First-principles data

DFT-PBEsol run on monoclinic InGa5P6 (space group P2), neutral In antisite on the Ga site (site 2 of 3), 24-atom host supercell, chemical potentials taken from the elemental phases finished: defect formation energy = 0.52 eV
DFT-r2SCAN run on Ta3V3N10 (space group Amm2) finished: volume = 11.8 Å3/atom
MACE-MPA-0 (machine-learned potential) run on monoclinic Ni4Au2Sn7 (space group C2/m), (100) surface, 13.2 Å thick film finished: surface energy γ = 0.72 J/m^2
DFT-r2SCAN run on TiPtPdAu (space group I-4m2), (100) surface, 7.9 Å film finished: calculated E_g = 0.00 eV
DFT-r2SCAN run on cubic Sr2HfAlO6 (space group Fm-3m), Ca incorporated on the Sr sublattice, 1 out of 8 finished: density of electronic states g(E) within roughly 0.4 eV on either side of the Fermi level = 0.493 states/eV per atom
HSEsol run on ZrTiPd14 (space group P4/mmm) finished: density of electronic states g(E) within roughly 0.4 eV on either side of the Fermi level = 0.592 states/eV per atom
DFT-PBEsol run on YSc2Zn (space group P4/mmm) finished: density of electronic states g(E) within roughly 0.4 eV on either side of the Fermi level = 1.264 states/eV per atom
r2SCAN+D3(BJ)-ATM run on TiV2N (space group P4/nmm), (100) surface, 4.5 Å film finished: surface energy γ = 3.13 J/m^2
DFT-r2SCAN run on rhombohedral Sn2Si4CGe5 (space group R3), neutral O at an interstitial site, cell size N_atoms = 24 finished: largest displacement magnitude among host-lattice atoms = 0.413 Å
r2SCAN-L run on hexagonal Mg2RhSi (space group P63/mmc), neutral missing Mg atom, cell size N_atoms = 32 (remark: doubtful) finished: density of electronic states g(E) within roughly 0.4 eV on either side of the Fermi level = 0.347 states/eV per atom
DFT-PBEsol run on orthorhombic YRu2CP (space group Cmcm), (100) surface, 5.6 Å thick film finished: E_vac − E_F = 4.12 eV
SCAN run on orthorhombic Ga6As5Sb (space group Pmm2), neutral Ga interstitial, 24-atom host supercell, chemical potentials taken from the elemental phases (remark: doubtful: it includes the strain energy of another functional's geometry) finished: defect formation energy = 2.52 eV